DFT results

compound & space group & system & theory & cubic force at classical thermal amplitudes (% of harmonic) & 4ph percentage of the scattering rate of heat-carrying modes & coherences' conductivity κ_C as a percentage of total lattice thermal conductivity \\
\hline
Zn4InGaO7 & P63/mmc, no. 194 & at 600 K & r²SCAN & 26 & 17 & 5 \\